Q: What does HSE06 give for SnSi₇Ge₂ (Cm) (remark: doubtful)?
A: The me* is 0.26 m_e.

Q: What does HSE06 give for cadmium tin selenide (Cd₃SnSe₄) (I4̄2m) (-2% uniaxial deformation along [100])?
A: The V/N is 31.1 Å³ per atom.

Q: What does PBEsol give for HfPtNi₂ intermetallic (P4/mmm) (lattice parameters set to HfPtPd₂ values)?
A: The net magnetic moment μ is 0.00 Bohr magnetons per atom.

Q: What does SevenNet-0 (machine-learned potential) give for CdNbIr₂ intermetallic (P4/mmm)?
A: The bulk modulus is 188 GPa.

Q: What does PBEsol give for barium titanium zirconium oxide (Ba₂TiZrO₆) (Amm2)?
A: The bulk modulus is 140 GPa.

Q: What does PET-MAD-S 1.6 (machine-learned potential) give for hafnium germanide (Hf₂Ge) (I4/mcm) (-1% uniaxial deformation along [110])?
A: The min. optical phonon freq. at Γ (imag. as negative) is 80.80 cm⁻¹.

Task: estimate the PBEsol result for RbSrCO₃F (P6̄m2) (under biaxial strain of +2% in the (101̄0) plane, other dimensions fixed) (remark: without LO-TO splitting).
Answer: highest Γ-point phonon frequency 1428 cm⁻¹

Q: What does r2SCAN give for CrW₂CN₂ (C2) (external pressure of 5 GPa)?
A: The V/N is 9.6 Å³ per atom.

Q: What does rMS-RPBEl give for TaWIr₆ intermetallic (P6̄m2)?
A: The formation energy is -0.54 eV atom⁻¹.

Task: estimate the HSE06 result for BaSrC2O6 (P21/m).
Answer: ρ 3.885 g/cm³, mean nearest-neighbour distance 1.544 Å, lattice parameter along the a axis 6.743 Å, b-axis length 5.315 Å, cell parameter along the c axis 8.471 Å and lattice angle β of the conventional cell 103.7 degrees

Q: What does r2SCAN give for ZnAgCu (I4mm)?
A: The product of resistivity and electron mean free path in the ab plane is 7.755 10⁻¹⁶ Ω m² and the ρλ along the c-axis is 9.419 10⁻¹⁶ Ω m².

Task: estimate the r2SCAN result for Ni₅PdCu₂ intermetallic (I4/mmm).
Answer: V/N 11.3 Å³ per atom

Q: What does LDA give for LaNi2PO (Cmcm)?
A: The formation energy is -1.60 eV atom⁻¹.

Task: estimate the PBEsol result for FeAgNi intermetallic (I4mm).
Answer: elastic stiffness constant C12 92.11 GPa, elastic stiffness constant C13 141.8 GPa, elastic stiffness constant C33 203.7 GPa, elastic stiffness constant C44 90.80 GPa, largest local magnetic moment (spin contribution) 2.716 μ_B and Poisson's ratio νH in the Hill approximation 0.334

Q: What does HISS give for Sc₃RhIn₂ intermetallic (P4/mmm)?
A: The N(E) within ~0.2 eV of EF is 0.416 states/eV per atom.

Q: What does r2SCAN give for foordite tin niobate (-3.6% strain along the [100] axis, no transverse cell relaxation)?
A: The elastic strain energy is 10.91 meV per atom and the tension-positive uniaxial stress is -7.611 GPa.